Calculated properties

formula; symmetry; system; method; remark; result
diamond-cubic Ge; Fd-3m; interstitial F, charge -1, no free-carrier scattering, 1e20 defects/cm³; PBEsol (partly with r²SCAN force constants) + T-matrix and Boltzmann transport; "the same calculation in r2SCAN missed its lab check on dopants that give free carriers; the host's gap nearly or wholly closes in this functional"; "mean inverse phonon lifetime at 0.5 THz from defect-induced force-constant changes alone 0.0076 ns⁻¹; mean inverse phonon lifetime at 1 THz from defect-induced force-constant changes alone 0.17 ns⁻¹; mean inverse phonon lifetime at 1.5 THz from defect-induced force-constant changes alone 8.9 ns⁻¹; mean inverse phonon lifetime at 2 THz from defect-induced force-constant changes alone 53 ns⁻¹; mean inverse phonon lifetime at 3 THz from defect-induced force-constant changes alone 27 ns⁻¹; mean inverse phonon lifetime at 4 THz from defect-induced force-constant changes alone 4.2 ns⁻¹"
Mo (110), bare; -; CF3C2H4SH adsorbed, 1.12 nm² surface unit cell, gas-phase pressure of 10 Pa; transition-state theory on rev-vdW-DF2//r²SCAN+rVV10; this method missed its lab check on desorption; log10 of the equilibrium fractional coverage by the intact molecule at 250 °C, ignoring reactions 0.0
interstitial F in amorphous In-Zn-O with an In/Zn atomic ratio of 1/3; -; site where it relaxes to a fluoride ion in the -1 charge state, d(F–Zn) = 2.03, 2.09, 2.26 Å, EF = EC, μ_F = ½E(F2); DFT-r2SCAN; "a learned potential made the glass; not checked against measurements; one site in one model"; E_form, charge state -1 -3.08 eV
reaction of HF with Sn(OH)3–OSn(OH)3 (model compound for SnO2) that cleaves the Sn–O linkage in aqueous solution; -; 4 additional explicit water molecules, 1 M etchant, pathway in which the metal first binds the incoming group; PBE0-D3(BJ)/SMD//B3LYP-D4; "this method missed its lab check; the metal has fewer neighbors than in many solids, so may react far more easily than its film; the metal may hold too few waters; ωB97M-V's barriers on metals are below measured ones; forms with a further bridge, which can be much lower, were left out"; "Gibbs free energy of activation ΔG‡ at 25 °C for the greatest climb from the reactants or any previously reached minimum 54.8 kJ mol⁻¹; log₁₀(k_TST/s⁻¹) per bond (25 °C, [etchant] = 1 M) 3.2"
surface of amorphous HfO2, initially clean, with HF adsorbed at an areal density of 5.0 nm⁻²; -; 1.20 nm² surface cell; r²SCAN+rVV10; "a rebuilt layer, which a real surface needn't reach; from a provisional projection; one patch of a glass that a learned potential made"; "ICOHP before modification, averaged over the intact back bonds between Hf and lifted surface O bound to 2 added H -6.42 eV; average ICOHP(O–Hf) after modification over the back bonds that remain intact for a lifted surface O bound to 2 added H -3.68 eV"
isolated neutral Cr–Ge atom pair; -; lowest-lying state found, measured from the free-atom dissociation limit; scalar-relativistic r²SCAN; not checked against measurements; "interaction energy ΔE_int at 1.2 Å 39.77 eV; interaction energy ΔE_int at 1.3 Å 24.68 eV; interaction energy ΔE_int at 1.4 Å 15.20 eV; interaction energy ΔE_int at 1.5 Å 9.128 eV; interaction energy ΔE_int at 1.6 Å 5.190 eV; interaction energy ΔE_int at 1.8 Å 0.986 eV"
polar orthorhombic ZrO2 containing Si on 3.12% of cation sites and uncompensated V_O on 3.12% of O sites; -; mechanically free, single SQS configuration Zr31SiO62, uniform polarization flip, spacer layers turn polar and polar layers turn into spacers; DFT (LDA); "the same calculation in r2SCAN+rVV10 missed its lab check; real films switch at far lower fields"; "forward-switching intrinsic Ec, from the steepest gradient of the energy–polarization path 10.0 MV/cm; intrinsic coercive field from max. dE/dP along the path, backward switching 7.1 MV/cm"
short-circuited TiN(111)/Al0.67Sc0.33N(0001)/TiN(111) capacitor with a wurtzite film and Ti-terminated electrodes; -; 8 cation planes thick, ordered alloy with zigzag chains of the rarer cation, at -2% biaxial strain, rock-salt TiN strained to fit the film, abrupt single-domain model; r²SCAN+rVV10; "not checked against measurements; the electrode is strained by up to 7.5%"; out-of-plane polarization at the film center normalized to the bulk value 104 %
amorphous InGaZnO4 (a-InGaZnO4); -; O atom (neighbours Zn at 1.94 Å (which has 4 O), Zn at 1.95 Å (4 O), In at 2.11 Å (5 O), Zn at 2.33 Å (5 O)), defect-free quenched configuration #1, spectral broadening 1 eV, measured ZnO peak used as the energy calibration standard; LAK with a full core hole on r²SCAN geometries; "not checked against measurements; a learned potential made the glass"; "X-ray absorption cross-section σ at O K-edge peak 1 of 2 1.08 Mb; cross section at the 2nd of 2 maxima in the O K-edge NEXAFS 0.44 Mb"
gaseous Hf(NMe2)(OMe)⁺; -; doublet, cation of: (dimethylamido)(methoxo)hafnium; ωB97X-D3(BJ); -; zero-point energy correction 3.396 eV
amorphous 1:3:6 indium-gallium-zinc oxide; -; Ga atom (bonded to 4 O at 1.82 to 1.88 Å), no defects, quench #1; DFT-r2SCAN; "such values missed their lab check; a learned potential made the glass"; "⁷¹Ga C_Q -11.1 MHz; electric field gradient asymmetry parameter 0.12"
near-interface oxygen vacancy in a-SiO2/a-InGaZnO4, structural model 2; -; 4.4 Å deep in the a-InGaZnO4 layer measured from interface 2, bonded to 1 Ga, 1 In and 1 Zn; DFT-HSE06; "one site in one model; the defect moves or rebonds away from this site"; "total spin magnetization in charge state +2 0.00 Bohr magnetons; d_min(Ga-Zn) across the vacancy, q = +2 2.90 Å"
amorphous In-Ga-Zn oxide (In:Ga:Zn = 2:1:2); -; "O atom (bonded to 3 In and 1 Zn; to 2 In and 1 Zn without the defect; 2.61 Å from the defect) at interstitial H (charge -1; as H on metal; nearest metals In at 1.8 Å, Zn at 1.8 Å, In at 3.0 Å, Zn at 3.1 Å and Zn at 3.2 Å)"; HSE06 on r²SCAN geometries; "such values missed their lab check; a learned potential made the glass; usually not the lowest form at this charge; the sign means little, as η is near 1"; C_Q (e²qQ/h) of ¹⁷O 2.57 MHz
wurtzite-type AlN with calcium substituted on 16.7% and hafnium on 16.7% of the cation sites; -; (0001) film, 0% biaxial strain, one Al32Ca8Hf8N48 SQS; DFT-PBEsol; the same calculation in HSE06 missed its lab check; computed Eg (counting any defect levels) 1.79 eV
wurtzite GaN; P63mc; interstitial Co, charge +1, spin 1, about C3v symmetry, nucleus: Ga with 4 N at 1.94 to 1.97 Å, 3.98 Å from the atom with the most spin, mean of 3 alike; PBEsol on HSE06 geometries; -; "nuclear quadrupole coupling constant (NQCC) of gallium-69 8.08 MHz; Voronoi atomic spin population ρ 0.007 electrons"
BuSH adsorbed on bare CoSi2(111), ending in a Si-Co-Si trilayer; -; non-dissociative adsorption, θ = 0.91 nm⁻²; r²SCAN+rVV10; -; "E_def(surface) 0.37 eV; deformation energy of the adsorbate 0.09 eV; interaction energy of adsorbate and substrate frozen in their adsorbed geometries -1.75 eV; dispersion component of the adsorption energy from the nonlocal correlation functional -0.43 eV"
hydrogen-terminated Si(001) 2×1 surface; -; "band of the twist of SiH2 bonded to two Si (one mode per cell) at the reacting site before the step H* + H* → H2(g) (with both atoms from the first of two neighbouring top atoms that aren't dimerised (SiH-H and GeH-H); each site atom also has an outer H), cell area 2.4 nm²"; DFT-PBEsol; "not checked against measurements; rough, from few k-points"; in-plane infrared intensity Ix + Iy per cell 13 km/mol
NMe3 adsorbed on β-Si3N4(0001) with 6.0 NH2 and 6.0 NH per nm²; -; non-dissociative adsorption, θ = 0.67 nm⁻²; r²SCAN+rVV10; -; "E_def(surface) 0.02 eV; deformation energy of the adsorbate 0.00 eV; interaction energy of adsorbate and substrate frozen in their adsorbed geometries -0.41 eV; dispersion component of the adsorption energy from the nonlocal correlation functional -0.20 eV"
gaseous tris(dimethylamido)aluminium dimer ([Al(NMe2)3]2); -; "N atom (bonded to 2 C and 2 Al; one of 2 alike), isolated molecular species"; RPBE ΔSCF on r²SCAN+rVV10 geometries; its lab check passed, but lacked some of these elements; "N 1s photoelectron peak position on a vacuum-referenced binding-energy scale calibrated with one experimental line 404.18 eV; XPS chemical shift of N 1s vs. N bonded to 3 H in NH3(g) -1.34 eV"
m-zirconium dioxide; -; As interstitial; DFT-HSE06; "a lower state may be missing; the host's gap may be too narrow; this method missed its lab check"; "(+3/+1) charge transition level above the VBM 3.12 eV; (+3/+1) charge transition level below the CBM 2.14 eV; (+1/-1) charge transition level above the VBM 4.12 eV; (+1/-1) charge transition level below the CBM 1.15 eV; (-1/-3) charge transition level above the VBM 4.31 eV; (-1/-3) charge transition level below the CBM 0.96 eV"
surface reaction CHCHO_ads → C2H2_ads + O_ads on single-crystal Ru(0001); -; -; harmonic transition-state theory on r²SCAN+rVV10//rev-vdW-DF2; the same calculation in rev-vdW-DF2 missed its lab check on barriers; "200 °C forward rate constant, log10(k/s⁻¹) 3.1; 300 °C forward rate constant, log10(k/s⁻¹) 4.8; 400 °C forward rate constant, log10(k/s⁻¹) 6.0; log10 of the reverse rate constant in s⁻¹ at 300 °C, per site at unit coverages -6.4"
SiH3CH2CHCH2 on the silicon-terminated PtSi(011) surface, Miller index referred to axes b < a < c; -; -; r²SCAN+rVV10//rev-vdW-DF2; the same calculation in rev-vdW-DF2 missed its lab check; "E_ads (negative if bound) -2.04 eV; formation energy w.r.t. CH4(g) + SiH4(g) + H2(g) 1.37 eV"
rutile-type TiO2 with 1 Al and 1 Ta substituted on the Ti sublattice per 8-formula-unit cell; -; most stable configuration found, (101)-oriented film coherently strained on SnO2, P1 symmetry, axes of the ideal rutile cell, monodomain, 0 K, fixed strain; DFT-PBEsol; "the same calculation in r2SCAN+rVV10 missed its lab check; for one orientation of the dopants; the cell is polar, so this may be a frozen ferroelectric's response; undoped rutile TiO2 comes out much too soft"; "lowest principal value of the static dielectric constant κ 69.7; second-largest principal static dielectric constant 88.3; highest principal value of the static permittivity tensor 123"
bare TiN(100); -; "bis(cyclopentadienyl)dihydridomolybdenum adsorbed on a full inhibitor layer of aniline (bound by aniline → C6H6N* + ½ H2; 4.5 per nm²), 1.78 nm² cell"; r²SCAN+rVV10; "not checked against measurements; its electronic state is in doubt"; energy change on adsorption of the intact molecule (negative if bound) -0.54 eV
lone Li adatom on suspended monolayer graphene with a Stone-Wales defect; -; -; RPBE on r²SCAN+rVV10 geometries; the same calculation in r2SCAN+rVV10 missed its lab check; "binding energy at the most stable site, relative to the free atom (positive = bound) 1.44 eV; relative energy of the permeation transition state (reference: isolated atom) 1.81 eV; ΔE at the most stable site, relative to an adatom on the defect-free sheet -0.41 eV; energy at the through-sheet saddle point with respect to an adatom on the defect-free sheet 2.84 eV"
the aqueous cleavage of the Si-H bond of Si(SiH3)2F-H (a cluster model of silicon) by OH⁻; -; 3 further explicit waters, etchant at 1 mol/L, associative path; r²SCAN-D4/SMD//B3LYP-D4; "this method missed its lab check; the change with temperature is unreliable"; log₁₀(k_TST/s⁻¹) per bond (80 °C, [etchant] = 1 M) 6.5
surface reaction CH2C(CH2)OH_ads → CH2C(CH2)O_ads + H_ads on single-crystal Cu(111); -; -; rev-vdW-DF2; not checked against measurements; reaction energy relative to isolated adsorbed species, without coadsorbate interactions 0.05 eV
hydroxylated (101) surface of α-cristobalite SiO2 with 4.9 single silanol groups nm⁻²; -; "etch step (*CH2)2(*O)SiF + HF(g) + H2O(g) → (*CH2)(*O)SiF2 + *CH3 + H2O(g) (HF breaking the Si-C back bond, with H2O as the proton's relay; CH2 in place of two of the site's O neighbours), 1.63 nm² surface cell"; ωB97M-V//r²SCAN+rVV10 with a CCSD(T) cluster correction; not checked against measurements; "combined adsorption energy of the two reactant molecules before reaction (negative = exothermic) -1.18 eV; reaction energy from the separated reactants to the separated products -1.00 eV; E(adsorbed products) − E(separated reactants) -1.47 eV; E_des of the gaseous product 0.47 eV"
substitutional H on an O site in amorphous gallium zinc oxide (Ga/Zn = 5/1); -; Ga–H–Ga bridge in charge state +1, bonds of 1.61 and 1.98 Å, min. H···O separation 2.44 Å; DFT-r2SCAN; "a learned potential made the glass; this method's wavenumbers just missed their lab check"; "ω_max of H (harmonic) 1693 cm⁻¹; Bader charge of H -0.45 e"
excess Mo atom in non-crystalline Zr2Al2O7; -; q = +4, ensemble mean over amorphous models, lowest-energy site in each; DFT-r2SCAN; a learned potential made the glass; "Bader charge of Mo 2.33 e; net spin magnetization 2 Bohr magnetons"
CH3C(CH2)NC + O → CH3C(CH)NC + OH reaction with all species adsorbed on Ni(111); -; -; rev-vdW-DF2; not checked against measurements; reaction energy relative to isolated adsorbed species, without coadsorbate interactions 0.11 eV
a-GaZnO (Ga:Zn = 1:2); -; "O atom (neighbours Zn at 1.92 Å (which has 4 O), Zn at 1.97 Å (4 O), Zn at 1.97 Å (4 O); 2.54 Å from the defect) at interstitial H (charge 0; as H on metal; nearest metals Zn at 1.8 Å, Zn at 1.8 Å, Zn at 2.0 Å, Zn at 2.6 Å and Ga at 2.8 Å)"; LAK on r²SCAN geometries; "a learned potential made the glass; the structure isn't a minimum in HSE06; this form is never the stable one in HSE06"; "s contribution to the local spin moment in the PAW sphere 0.004 electrons; atomic p spin population (PAW sphere) 0.144 electrons"